First-principles data

At the r2SCAN+rVV10 level, the tetragonal LaOF (100)/cubic SrTiO₃ (100) interface, coincidence cell 2 shows a work of separation W_sep of 2.04 J m⁻², a shortest interfacial contact distance of 1.85 Å and an interface dipole potential of -1.41 eV.